Simulation summary

formula; symmetry; case; theory; result
trigonal ordered PbSi0.25Ge0.75; P3m1; -; PET-OMAD-S (machine-learned potential); minimum optical phonon frequency ω_min at the Γ point (imaginary modes negative) 20.09 cm^-1
cubic RhAsSe; P2_13; -; r²SCAN; "arithmetic mean of the Voigt and Reuss shear moduli 92.10 GPa; VRH Young's modulus 227.5 GPa; single-crystal elastic constant C11 305.0 GPa; single-crystal elastic constant C12 62.30 GPa; single-crystal elastic constant C44 76.49 GPa"
low quartz (SiO2); -; +1% [0001] uniaxial strain; LDA; "total energy per atom referenced to zero strain 0.193 meV per atom; uniaxial stress σ (positive in tension) 0.992 GPa"
monoclinic Sc3AsS2; C2/m; -; BEEF-vdW; density of electronic states g(E) within roughly 0.4 eV on either side of the Fermi level 0.485 states/eV per atom